We ran HSE06 hybrid DFT on C₁₉H₁₆O (space group Cc, #9) and found that its computed band gap is 3.08 eV.
When Tl₂SrSnO₆ (space group R3, #146) is calculated with r2SCAN meta-GGA, the electron eff. mass (ab plane) is 0.24 m_0 and the me*[001] is 0.25 m_0.
When ZrAg₂Zn₉ (space group R-3m, #166) is calculated with r2SCAN meta-GGA, the mean interband ε″ (800–2500 nm) is 39.
When Pd₃Cu (space group P6₃/mmc, #194) is calculated with r2SCAN meta-GGA, the mean atomic volume is 14.2 Å³ per atom.